{"compound": "Σ17 (410)[001] symmetric tilt grain boundary in rutile TiO2", "method": "r²SCAN", "remark": "may depend on the cell's size", "radius of the largest interstitial hole, to the nearest nucleus [angstrom]": 2.40}
{"compound": "Σ3 asymmetric tilt GB in fcc Cu, (110) plane of one grain facing (114) of the other, tilt axis [1-10]", "method": "r²SCAN", "radius of the largest interstitial hole, to the nearest nucleus [angstrom]": 1.90}
{"compound": "(221) symmetric tilt grain boundary with tilt axis [1-10] in C11b MoSi2", "method": "r²SCAN", "radius of the largest interstitial hole, to the nearest nucleus [angstrom]": 2.07}
{"compound": "(41-52) twin boundary of TaN in its WC-type structure", "method": "r²SCAN", "remark": "a lower structure may exist", "radius of the largest interstitial hole, to the nearest nucleus [angstrom]": 2.13}
{"compound": "Σ65 (810)[001] symmetric tilt grain boundary in diamond-cubic Si", "method": "r²SCAN", "radius of the largest interstitial hole, to the nearest nucleus [angstrom]": 2.66}
{"compound": "(311) twin boundary in C54 TiSi2", "system": "in the a<b<c setting", "method": "r²SCAN", "radius of the largest interstitial hole, to the nearest nucleus [angstrom]": 2.06}
{"compound": "the Σ55 (756)[11-2] symmetric tilt grain boundary in bcc Nb", "method": "r²SCAN", "radius of the largest interstitial hole, to the nearest nucleus [angstrom]": 2.14}
{"compound": "Σ9 (114)[1-10] symmetric tilt grain boundary in fluorite CoSi2", "method": "r²SCAN", "remark": "may include another fault beside the boundary; a lower structure may exist", "radius of the largest interstitial hole, to the nearest nucleus [angstrom]": 2.30}
{"compound": "Σ57 (227)[1-10] symmetric tilt grain boundary in fcc Al", "method": "r²SCAN", "radius of the largest interstitial hole, to the nearest nucleus [angstrom]": 2.20}
{"compound": "56.4°[111] (-5 9 -4)/(-18 7 11) ATGB in fcc Ir", "method": "r²SCAN", "remark": "may depend on the cell's size", "radius of the largest empty sphere, measured to the nearest nucleus [angstrom]": 2.25}
{"compound": "fcc Rh Σ33(441)/[1-10] symmetric tilt boundary", "method": "r²SCAN", "remark": "a lower structure may exist; may depend on the cell's size", "radius of the largest interstitial hole, to the nearest nucleus [angstrom]": 2.16}
{"compound": "(11-27)[1-100] symmetric tilt grain boundary in hcp Ti", "method": "r²SCAN", "remark": "r2SCAN puts another bulk phase lower; a lower structure may exist; may depend on the cell's size; the boundary is a wide layer", "radius of the largest interstitial hole, to the nearest nucleus [angstrom]": 2.11}
{"compound": "(111)[1-10] symmetric tilt grain boundary in θ-CuAl2", "method": "r²SCAN", "remark": "a lower structure may exist", "radius of the largest interstitial hole, to the nearest nucleus [angstrom]": 2.11}
{"compound": "Σ33(714)[11-2] symmetric tilt boundary in a bcc Mo bicrystal", "method": "r²SCAN", "radius of the largest interstitial hole, to the nearest nucleus [angstrom]": 2.18}
{"compound": "the Σ83 (735)[11-2] symmetric tilt grain boundary in rock-salt TiC", "method": "r²SCAN", "radius of the largest interstitial hole, to the nearest nucleus [angstrom]": 2.08}
{"compound": "the Σ51 (551)[1-10] symmetric tilt grain boundary in bcc W", "method": "r²SCAN", "remark": "may depend on the cell's size", "radius of the largest interstitial hole, to the nearest nucleus [angstrom]": 2.11}